Computed values

bare ruthenium(0001), reaction Ru(cymene)(chd) → C16H21Ru* + H* (by C-H scission; Ru(cymene)(chd) = (1,3-cyclohexadiene)(p-cymene)ruthenium) at a full inhibitor layer of aniline (bound by aniline → C6H6N* + ½ H2; 1.9 per nm²), slab cell with a surface area of 1.57 nm²; r²SCAN+rVV10; d(C–H) of the reacting pair at the TS 1.66 Å; d(H–Ru) of the reacting pair at the TS 1.73 Å; d(C–Ru) of the reacting pair at the TS 2.19 Å
bare tungsten(110), reaction Mo(NMe2)4 → C8H23MoN4* + H* (by C-H scission; Mo(NMe2)4 = tetrakis(dimethylamido)molybdenum) at a full inhibitor layer of acetic acid (bound by AcOH → C2H3O2* + ½ H2; 7.4 per nm²), less one molecule per cell,, slab cell with a surface area of 1.48 nm²; r²SCAN+rVV10 (remark: an unconfirmed saddle; the inhibitors move aside, over an unknown barrier); d(C–H) of the reacting pair at the TS 1.91 Å; d(H–W) of the reacting pair at the TS 1.85 Å; d(C–W) of the reacting pair at the TS 3.64 Å